DFT results

Crystal & Space group & Case & Theory & Remark & Result & measured \\
\hline
monoclinic PbHf$_2$ZrO$_7$ & P2$_1$/m & - & r²SCAN50 & doubtful: it includes the strain energy of another functional's geometry & ΔH$_{mix}$ relative to PbZr$_3$O$_7$ (P21/m) and PbHf$_3$O$_7$ (P21/m) 0.095 meV per atom & - \\
Hg2ZnTe3 & Cc & (010) surface, 20.3 Å film & HSE06 & - & ionization energy 5.36 eV & - \\
orthorhombic K$_2$PdTe$_2$ (100) surface & Immm & t$_{film}$ = 10.0 Å & PBEsol & - & theoretical electronic band gap 0.00 eV & - \\
orthorhombic AgAl$_3$ (010) surface & Pmmn & t$_{film}$ = 8.0 Å & HSE06 & doubtful & density of states within about 0.2 eV of the Fermi energy 0.305 states/eV per atom & - \\
tetragonal TaRh$_8$ & I4/mmm & - & N12 & - & theoretical electronic band gap 0.00 eV & - \\
1T-TiSSe & - & two-dimensional crystal, 2L & r²SCAN & - & density of states within about 0.2 eV of the Fermi energy 0.202 states/eV per atom & - \\
monoclinic ZrTeSe$_4$ & C2/m & two-dimensional crystal, layer count 1 & r²SCAN+rVV10 & - & electron affinity (EA) 4.68 eV & - \\
corundum-type V2O3 & R-3c & In substituting for V, 1 in 16 & r²SCAN & - & density of states within about 0.4 eV of the Fermi energy 0.433 states/eV per atom; spin polarization near the Fermi level 99.42 %; total spin moment per cell 30 μB; largest local spin magnetic moment μ$_{spin}$ 1.704 μB & - \\
monoclinic NbV$_3$O$_8$ & C2/m & - & PBEsol & doubtful: the cell and its end members may not have kept one structure & ΔH$_{mix}$ relative to VO$_2$ (Cmcm) and NbO$_2$ (Cmcm) -15.74 meV per atom & - \\
Bi2In2Sb2Te9 & C2/m & - & HSE12s & - & theoretical E$_g$ (direct) 0.596 eV & - \\
orthorhombic CsRbGeCl$_3$Br & Amm2 & - & GAM & doubtful: the cell and its end members may not have kept one structure & ΔH$_{mix}$ relative to Cs$_2$GeCl$_3$Br (I4mm) and Rb$_2$GeCl$_3$Br (I4mm) 1.792 meV per atom & - \\
hexagonal La$_3$MnGaS$_7$ & P6$_3$ & - & r²SCAN & not the ground state & unit-cell edge length a 10.24 Å; lattice constant c 6.121 Å & a = 10.22, c = 6.07 Å \\